Task: estimate the DFT (r2SCAN) result for HgMoIr2 (P4/mmm).
Answer: calculated density 17.76 g/cm³, mean nearest-neighbour distance 2.723 Å, unit-cell parameter a 2.842 Å, lattice constant c 7.882 Å and average Hg-site bond length (12 nearest neighbors) 2.916 Å

Q: What does DFT (r2SCAN) give for In3BP4 (R3m)?
A: The calculated density is 4.466 g/cm³, the mean nearest-neighbour distance is 2.339 Å, the unit-cell parameter a is 3.963 Å, the lattice constant c is 39.31 Å and the average In-site bond length (4 nearest neighbors) is 2.503 Å.

When ZnTe (F-43m) is measured, the density is 5.636 g/cm³ (cubic, single crystal, 298 K) and a = 6.1 Å (300 K).
Task: estimate the DFT-PBEsol result for ZnTe (F-43m).
Answer: calculated density 5.767 g/cm³, mean nearest-neighbour distance 2.623 Å, unit-cell parameter a 6.057 Å and average Zn-site bond length (4 nearest neighbors) 2.623 Å

Task: estimate the DFT (r2SCAN) result for Co2Sr2O5 (P4/mmm).
Answer: calculated density 5.500 g/cm³, mean nearest-neighbour distance 2.070 Å, unit-cell parameter a 3.821 Å, lattice constant c 7.715 Å and average Co-site bond length (5 nearest neighbors) 1.921 Å

Q: What does DFT-PBEsol give for Co6BSnPb (P4/nmm)?
A: The calculated density is 10.79 g/cm³, the mean nearest-neighbour distance is 2.106 Å, the unit-cell parameter a is 5.315 Å and the lattice constant c is 7.522 Å.

Q: What does DFT-PBEsol give for CdK2SiSe4 (I-42m)?
A: The calculated density is 3.517 g/cm³, the mean nearest-neighbour distance is 2.548 Å, the unit-cell parameter a is 5.782 Å, the lattice constant c is 15.10 Å and the average K-site bond length (4 nearest neighbors) is 3.137 Å.

Q: What does DFT (r2SCAN) give for Al3Pt (P63/mmc)?
A: The calculated density is 7.284 g/cm³, the mean nearest-neighbour distance is 2.509 Å, the unit-cell parameter a is 4.367 Å, the lattice constant c is 7.619 Å and the average Pt-site bond length (11 nearest neighbors) is 2.692 Å.

Q: What does DFT (r2SCAN) give for RhOsSr2O6 (R-3)?
A: The calculated density is 7.582 g/cm³, the mean nearest-neighbour distance is 2.080 Å, the unit-cell parameter a is 5.662 Å, the lattice constant c is 13.36 Å and the average Os-site bond length (6 nearest neighbors) is 1.975 Å.

Task: estimate the DFT (r2SCAN) result for HfCuLa3Se7 (P63).
Answer: calculated density 6.228 g/cm³, mean nearest-neighbour distance 2.569 Å, unit-cell parameter a 10.57 Å, lattice constant c 6.674 Å and average Hf-site bond length (4 nearest neighbors) 2.502 Å

Q: What does DFT (r2SCAN) give for CdMgNa2F6 (R3)?
A: The calculated density is 3.789 g/cm³, the mean nearest-neighbour distance is 2.060 Å, the unit-cell parameter a is 5.510 Å, the lattice constant c is 29.68 Å and the average Cd-site bond length (6 nearest neighbors) is 2.240 Å.

Task: estimate the DFT (r2SCAN) result for AlPd2Pt (P4/mmm).
Answer: calculated density 12.37 g/cm³, mean nearest-neighbour distance 2.729 Å, unit-cell parameter a 3.860 Å, lattice constant c 3.919 Å and average Al-site bond length (12 nearest neighbors) 2.743 Å

Q: What does DFT (r2SCAN) give for VTaCuO6 (P-1) (P-1 configuration, 67% heteroatomic pairs) (remark: not the ground state)?
A: The calculated density is 6.234 g/cm³, the mean nearest-neighbour distance is 1.800 Å, the unit-cell parameter a is 5.153 Å, the b is 6.458 Å and the lattice constant c is 7.150 Å.

Q: What does rev-vdW-DF2 give for ReMo2PtTe8 (P2/m)?
A: The calculated density is 8.665 g/cm³, the mean nearest-neighbour distance is 2.719 Å, the unit-cell parameter a is 6.701 Å, the b is 3.690 Å, the lattice constant c is 12.36 Å and the conventional-cell β is 91.57 °.

Task: estimate the DFT (r2SCAN) result for HgMg3Se2Te2 (R3m).
Answer: calculated density 4.690 g/cm³, mean nearest-neighbour distance 2.661 Å, unit-cell parameter a 4.415 Å, lattice constant c 43.20 Å and average Mg-site bond length (4 nearest neighbors) 2.690 Å

Task: estimate the DFT (r2SCAN) result for In6CuNi2Pd (Pm).
Answer: calculated density 8.710 g/cm³, mean nearest-neighbour distance 2.675 Å, unit-cell parameter a 5.389 Å, b 4.465 Å, lattice constant c 7.735 Å and conventional-cell β 90.24 °

Q: What does r²SCAN+D3(BJ) give for C5H4N2O3Se2 (P-1)?
A: The calculated density is 2.656 g/cm³, the mean nearest-neighbour distance is 1.249 Å, the unit-cell parameter a is 5.900 Å, the b is 7.464 Å, the lattice constant c is 9.273 Å and the average Se-site bond length (2 nearest neighbors) is 1.902 Å.